At the GGA-PBEsol level, Mg3ZnIn2 [Amm2] (remark: doubtful: it includes the strain energy of another functional's geometry) shows an energy of mixing from MgIn and MgZn in the P-6m2 structure of 5.601 meV/atom.

According to SevenNet-0+D3(BJ) (machine-learned potential), N4 O1 S1 Si2 Ti2 [Cm] has a volume of 12.9 Å³ per atom.

According to r²SCAN, P substituting for Ge in Si2CGe [Pmc21] (12.5% P) has a lattice constant a of 3.459 Å, a lattice constant b of 6.064 Å, a lattice constant c of 5.682 Å, a mean distance from the doped site to its 4 nearest neighbours of 2.309 Å and a change in volume per atom of -0.665 %.

According to WC, Hg substituting for Al in RuAl2 [Fddd] (1 in 16) has a calculated gap between filled and empty levels of 0.000 eV.

According to LDA, the (100) surface of TiMo [Cmmm] (4.8 Å film) has a work function of 3.20 eV.

At the MACE-MPA-0 (machine-learned potential) level, CdZnNCl [R3m] (remark: without LO-TO splitting) shows a highest zone-center phonon frequency of 500 cm⁻¹.

At the GGA-PBEsol level, the (100) surface of CoFe [Cmmm] (8.4 Å film) (remark: doubtful) shows a density of states within about 0.2 eV of the Fermi level of 1.059 states/eV per atom and a spin polarisation near the Fermi level of -64.31 %.

At the GGA-PBEsol level, a neutral tantalum-site vacancy (VTa) in Al6 Ta1 Ti1 [Cmmm] (32-atom host supercell) shows a mean outward shift of the defect site's first shell of neighbours of -0.013 Å and a largest shift of a host atom of 0.130 Å.

According to r²SCAN+D3(BJ)+SOC, Nb5 S8 Se8 W3 [P1] has a calculated band gap of 0.00 eV.

At the PET-OMat-S (machine-learned potential) level, Ga1 S1 Sb1 Te2 [Imm2] shows a formation energy of -0.05 eV per atom.

At the LAK level, a 2D sheet of Cr1 P1 S4 shows a net magnetic moment of 0.50 μB per atom.

At the PET-MAD-S 1.6 (machine-learned potential) level, Cd5 S4 Se2 Te2 Zn3 [Cm] shows a formation energy of -0.75 eV per atom.